Computed values

| compound | symmetry | functional | remark | result |
|---|---|---|---|---|
| tetragonal Ni6SnCo | P4/mmm | rSCAN | - | average DOS within approximately ±0.4 eV of the Fermi level 0.929 states/eV per atom; spin polarisation of the electronic states near the Fermi level -57.48 %; maximum site-projected spin moment 2.109 μ_B |
| hexagonal SnHgBa | P63/mmc | SCAN | doubtful | average DOS within approximately ±0.2 eV of the Fermi level 0.076 states/eV per atom |
| rhombohedral Ni3IrV3Si5 | R3m | PBEsol | - | magnetic moment per atom 0.1 Bohr magnetons per atom |
| monoclinic HfSn3SSe7 | Cm | rVV10 | - | cell volume per atom 27 Å³/atom |